Simulation summary

tetragonal Os₂Al₃ in I4/mmm, freestanding 1.5-nm-diameter nanowire oriented along the [100] direction, wire stoichiometry Al₂₄Os₁₆, 40 atoms in the 1D unit cell, temperature 300 K, axial current flow by PBEsol + non-self-consistent spin-orbit coupling on rescaled r2SCAN geometries (remark: not checked against measurements; functionals differ widely on its moments; its moments gain little, and may vanish with more k-points) => ballistic conductance 13.0 G₀, ballistic conductance per cross-sectional area 0.573 ×10¹⁵ S/m², ratio to the bulk's ballistic conductance per area 1.01, ratio to the bulk's conductivity (at the same constant relaxation time) 0.874
hydroxylated α-Al2O3(0001), with 15.3 bridging OH per nm², Hf atom (in a molecule with no bond to the surface; bonded to 4 N) of intact adsorbed Hf(NEtMe)4, coverage 0.73 per nm² by HSE06 ΔSCF on r2SCAN+rVV10 geometries (remark: its lab check passed, but had no case like this; its calibration, in a metal, may not carry over; less sure for a transition metal in a compound) => core-level Hf 4f7/2 binding energy (from the vacuum level of the adsorbate-free surface, calibrated to one measured line) 19.82 eV
bare Ir(111), ordered monolayer of the phosphonic acid C12H11O3P (R-PO(OH)2 → RPO3H* + ½ H2, R = biphenyl-4-yl), 4.49 molecules per nm², 2 per cell by rev-vdW-DF2 (remark: not checked against measurements; a thicker slab probably binds a little more strongly) => reaction energy per molecule (from the uncoated surface and the gas, negative if favourable) -1.86 eV, reaction energy per area (from the uncoated surface and the gas, negative if favourable) -8.3 eV/nm²
(112̄0)-oriented α-AlF₃, reaction Al* + 3 F* + 3 HBr(g) → Al vacancy + AlBr3(g) + 3 HF(g) at a top Al atom (originally bonded to 5 F), 1.39 nm² slab cell by RPBE//r2SCAN+rVV10 (remark: r2SCAN+rVV10 missed its lab check on which materials etch) => overall reaction energy per atom removed 2.83 eV
diamond (carbon), Sn–vacancy pair (V_C–Sn_C), net magnetization 2 μB (q = 0), 1 μB (q = -1) by HSE06 => mass-weighted displacement ΔQ between the charge states (0/-1) 0.18 amu^½ Å, largest displacement of an atom between the charge states (0/-1) 0.01 Å
NbC in Fm-3m, interstitial F, F takes a site of C and pushes that atom out, under 1 bar of F2, if no compound forms by RPBE on rescaled r2SCAN geometries (remark: not checked against measurements; the defect's cell may have distorted, which slightly raises its energy) => log10 of the solubility in F atoms per host atom (100 °C) -27.2, log10 of the solubility in F atoms per host atom (400 °C) -16.4, log10 of the solubility in F atoms per host atom (800 °C) -11.2
niobium at the coincidence-lattice interface between Ru(0001) and the O-terminated (0001) face of α-quartz SiO₂, one impurity atom per 0.82 nm², near-coincidence match of 13:4 surface cells, in-plane rotation 13.9°, misfit accommodated by straining SiO₂ -0.9% and -0.9% by RPBE (remark: not checked against measurements; an idealized interface, with no sites tried inside the SiO2; may depend strongly on the coverage) => segregation energy from a substitutional site in bulk Ru (negative if bound) (most stable site) -2.00 eV
reaction Ru(C6H6)(chd)* → Ru(chd)* + C6H6* on Ru(10-11), chd: 1,3-cyclohexadiene by r2SCAN+rVV10//rev-vdW-DF2 (remark: this method puts whole depositions too far uphill; an adsorbate's ring lies on the surface, and has nearly left its metal) => reaction energy (each species adsorbed separately) -3.58 eV